* gaseous Al(C2H5)2F: PBE0-D3(BJ) dipole moment 1.93 D, HOMO energy -7.25 eV, calculated HOMO-LUMO gap 6.72 eV, zero-point energy 345.2 kJ/mol, standard entropy at 298 K 398 J/(mol K)
* the Σ65 (740)[001] symmetric tilt grain boundary in fcc Al: RPBE (remark: the same calculation in r2SCAN missed its lab check) grain boundary energy 0.501 J/m²
* molecularly adsorbed 1,3-cyclopentadiene on Ir(111): rev-vdW-DF2 shortest bond from adsorbate C to surface Ir 2.13 Å, longest C-C bond length within the adsorbate 1.53 Å
* gas-phase reaction e + ScHCl$_{2}$ → ScCl$_{2}$ + H⁺ + 2e: CCSD(T)//ωB97X-D3(BJ) (remark: not checked against measurements) thermochemical threshold energy at 0 K 16.87 eV
* Si substituting for Al at the Σ3 (111)[1-10] symmetric tilt grain boundary in CsCl-type NiAl, 3.52 solute atoms per nm²: r²SCAN shortest Si-Ni distance 2.32 Å, shortest Si-Al distance 2.89 Å, Bader charge of the Si solute 0.20 e, expansion normal to the boundary, relative to the clean one 0.00 Å
* bare Cu(111) versus amorphous HfO2 with 6.7 OH per nm², initial uptake of (cyclopentadienyl)tris(dimethylamido)hafnium after the inhibitor acetylacetone (enol) (100 Pa; a full layer wherever it stays), precursor at 10 Pa: transition-state theory on r2SCAN+rVV10 (no better than guessing on published processes) (remark: this method missed its lab check on sticking probabilities; first steps on ideal surfaces, not a film's selectivity; one patch of a glass that a learned potential made; this approach missed its lab check on selectivity; uptake on Cu(111) is rough; uptake on HfO2 is rough) log10 of the uptake rate on Cu(111) over that on HfO2 (150 °C) 16.0
* a-SiO$_{2}$ surface, OH coverage 4.1 nm⁻², etch step (*O)3SiF + HF(g) → (*O)2SiF2 + *OH (HF breaking the Si-O back bond), initial first coordination shell of one Si: F at 1.59 Å and O at 1.60, 1.63, 1.63 Å, in-plane cell area 1.45 nm²: RPBE//r2SCAN+rVV10 (remark: r2SCAN+rVV10 missed its lab check on barriers; one patch of a glass that a learned potential made; one site of one small amorphous model; the reference surface relaxed to a lower form; the surface is metastable, as it has a lower form) activation barrier (from the adsorbed state) 1.24 eV, transition-state energy (relative to the separated reactants) 0.87 eV, reverse barrier 1.66 eV
* amorphous In-Ga oxide (In:Ga = 3:1), O atom (bonded to 4 In; to 3 In without the defect; 3.94 Å from the defect) at an O vacancy holding one H (charge +1; as H on metal; the missing O was bonded to 4 In; nearest metals In at 2.1 Å, In at 2.2 Å, In at 2.3 Å, In at 3.0 Å and Ga at 3.3 Å): r²SCAN (remark: not checked against measurements; a learned potential made the glass; without the cell's charged background, about 0.2 eV higher per unit of positive charge; with the core hole its sign may differ) initial-state O 1s binding-energy shift (relative to its element's mean in the defect-free film) -0.16 eV, initial-state O 1s binding-energy shift (relative to the same atom without the defect) 0.20 eV
* decomposition of surface-bound CH$_{3}$CH(CH$_{3}$)NCH$_{2}$ to surface-bound CH$_{3}$CH(CH$_{3}$)NCH and hydrogen adatom on Ni(111): r2SCAN+rVV10//rev-vdW-DF2 (remark: the same calculation in rev-vdW-DF2 missed its lab check) activation barrier from the adsorbed reactant 0.16 eV, energy of the transition state relative to the gas-phase reactant -1.51 eV
* adsorbate-free W(110) surface, ordered monolayer of the phosphonic acid C6H6F9O3P (R-PO(OH)2 → RPO3H* + ½ H2, R = 1H,1H,2H,2H-perfluorohexyl), 2.36 molecules/nm², 1 per cell: BEEF-vdW on rev-vdW-DF2 geometries (remark: not checked against measurements) reaction energy per molecule (from the uncoated surface and the gas, negative if favourable) -2.43 eV, work function of the uncoated surface 5.05 eV
* PF$_{3}$(ads) on (Co,Si)-terminated CoSi(100) (Si precoverage = 15.4 atoms/nm²), surface cell area 1.56 nm²: rev-vdW-DF2 (remark: this method missed its lab check on clean surfaces; the layer is metastable; the clean surface's cell may differ in width; it binds differently on the clean surface) change in adsorption energy from the clean surface (positive if weaker) 1.55 eV
* bare Mo(110), Si atom (in C4H12NSi; bonded to N and 2 C, and to 2 Mo of the surface) of reacted SiMe3(NMe2) (split into C4H12NSi (on Mo) and CH3 (on Mo)), coverage 0.89 per nm²: r2SCAN on r2SCAN+rVV10 geometries (remark: other products may be lower) Bader charge of Si (ground state) 1.77 e, Bader charge of Si (with the core hole, counting its charge) 1.09 e, adsorbate's gain of Bader electrons with the core hole (which overstates the charge transfer) 0.93